Simulation summary

Compound, Space group, Case, Theory, Result
Sr2NaSiI, P4mm, -, PBEsol, lowest optical phonon at the zone centre (negative if imaginary) 42.22 cm⁻¹
In2PSb, P3m1, -, RPBE, lowest optical phonon at the zone centre (negative if imaginary) 38.84 cm⁻¹
ZrSi5N8, I-4, on the lattice of GeSi5N8, PBE, lowest optical phonon at the zone centre (negative if imaginary) -65.15 cm⁻¹; mean electronic relative permittivity 5.351
Al3P2N, Cmc21, -, PBEsol, lowest optical phonon at the zone centre (negative if imaginary) 117.0 cm⁻¹; mean electronic relative permittivity 8.140; long-wavelength refractive index (mean over directions) 2.853